First-principles data

SevenNet-0 (machine-learned potential) predicts that Cd7HgS6Se2 [P3m1] has a lowest optical phonon at the zone centre (negative if imaginary) of 15.97 cm⁻¹. PET-MAD-S 1.6 (machine-learned potential) gives SnGeSe [P4/nmm] a lowest optical phonon at the zone centre (negative if imaginary) of -107.2 cm⁻¹. MACE-MPA-0 (machine-learned potential) predicts that Zr2FeAl3 [P6_3/mmc] (remark: not the ground state) has a lowest optical phonon at the zone centre (negative if imaginary) of 76.86 cm⁻¹. PET-OMat-S (machine-learned potential) predicts that Ga2Al4N3As3 [P3m1] has a lowest optical phonon at the zone centre (negative if imaginary) of 46.60 cm⁻¹. r2SCAN+rVV10 predicts that HfWS2Se2 [P-3m1] has a lowest optical phonon at the zone centre (negative if imaginary) of 25.61 cm⁻¹. MACE-MPA-0 (machine-learned potential) gives AgZrP2 [P4/nmm] a lowest optical phonon at the zone centre (negative if imaginary) of -56.77 cm⁻¹. SevenNet-l3i5 (machine-learned potential) gives HfPtSi [P-62m] a lowest optical phonon at the zone centre (negative if imaginary) of 68.92 cm⁻¹. MACE-MPA-0 (machine-learned potential) gives PdSiS [Pca2_1] a lowest optical phonon at the zone centre (negative if imaginary) of 84.15 cm⁻¹. DFT-PBEsol gives TiPd2O6 [P-31m] a lowest optical phonon at the zone centre (negative if imaginary) of 197.0 cm⁻¹. SevenNet-l3i5 (machine-learned potential) predicts that BaSbO3 [C2/m] has a lowest optical phonon at the zone centre (negative if imaginary) of 28.30 cm⁻¹. PET-OMat-S (machine-learned potential) gives Nb2CoAl4 [Cm] a lowest optical phonon at the zone centre (negative if imaginary) of 90.79 cm⁻¹. DFT-PBEsol predicts that Ti5FeZn4 [P4/mmm] has a lowest optical phonon at the zone centre (negative if imaginary) of 59.20 cm⁻¹. DFT-PBEsol predicts that Sc6AsN5 [P31m] has a lowest optical phonon at the zone centre (negative if imaginary) of 133.7 cm⁻¹, a mean electronic relative permittivity of 7.951 and a long-wavelength refractive index (mean over directions) of 2.820. DFT-PBEsol predicts that AuIn5S4Se4 [P-42m] has a lowest optical phonon at the zone centre (negative if imaginary) of -30.62 cm⁻¹. MACE-MPA-0 (machine-learned potential) gives Sr2RuS4 [I4/mmm] a lowest optical phonon at the zone centre (negative if imaginary) of -135.4 cm⁻¹. WC gives Ba2HgSe2F2 [P-4m2] a lowest optical phonon at the zone centre (negative if imaginary) of 46.40 cm⁻¹. rVV10 predicts that C12H6Se6 [C2/c] has a lowest optical phonon at the zone centre (negative if imaginary) of 30.63 cm⁻¹. SevenNet-0 (machine-learned potential) gives Zn2GeVP4 [I-4] a lowest optical phonon at the zone centre (negative if imaginary) of 72.15 cm⁻¹. DFT (r2SCAN) gives NbCo2Fe [P4/mmm] (remark: not the ground state; doubtful: it relaxed to a cell whose proportions differ from the given one's by over 8%) a lowest optical phonon at the zone centre (negative if imaginary) of 175.7 cm⁻¹. SevenNet-0 (machine-learned potential) gives Ti4NbCo5 [P4/mmm] a lowest optical phonon at the zone centre (negative if imaginary) of 38.84 cm⁻¹. DFT-PBEsol predicts that cooperite (PtS) has a lowest optical phonon at the zone centre (negative if imaginary) of 107.5 cm⁻¹. MACE-MPA-0 (machine-learned potential) gives Cu4Hg2SnGeSe8 [Amm2] a lowest optical phonon at the zone centre (negative if imaginary) of 28.15 cm⁻¹. DFT (r2SCAN) gives ULa2O6 [P-3m1] a lowest optical phonon at the zone centre (negative if imaginary) of 77.50 cm⁻¹, a mean electronic relative permittivity of 5.826, a long-wavelength refractive index (mean over directions) of 2.414 and a birefringence (extraordinary less ordinary index) of -0.303. EAM (force field) gives Cu3Pt9Al4 [Amm2] (remark: doubtful: it relaxed to a cell whose proportions differ from the given one's by over 8%) a lowest optical phonon at the zone centre (negative if imaginary) of 70.45 cm⁻¹. DFT-PBEsol gives Mn4Se3S [P-43m] (remark: not the ground state) a lowest optical phonon at the zone centre (negative if imaginary) of 65.30 cm⁻¹. hybrid DFT (HSE06) gives IrCuC4 [Cmmm] a lowest optical phonon at the zone centre (negative if imaginary) of 105.5 cm⁻¹. DFT-PBEsol predicts that Mn2Ir4TlAl [P4/mmm] (remark: not the ground state) has a lowest optical phonon at the zone centre (negative if imaginary) of 90.94 cm⁻¹. SevenNet-l3i5+D3(BJ) (machine-learned potential) gives Cd3Zn2Se4Te [Imm2] a lowest optical phonon at the zone centre (negative if imaginary) of 23.58 cm⁻¹. MACE-MPA-0 (machine-learned potential) predicts that CoNiAs [Pnma] has a lowest optical phonon at the zone centre (negative if imaginary) of 71.06 cm⁻¹. MACE-MPA-0 (machine-learned potential) predicts that Y2Si2O7 [Fd-3m] has a lowest optical phonon at the zone centre (negative if imaginary) of 71.77 cm⁻¹. rev-vdW-DF2 predicts that SrClI [C2/m] has a lowest optical phonon at the zone centre (negative if imaginary) of 44.48 cm⁻¹. PET-OMat-S (machine-learned potential) gives Zr3SiP [Cmcm] a lowest optical phonon at the zone centre (negative if imaginary) of 81.44 cm⁻¹.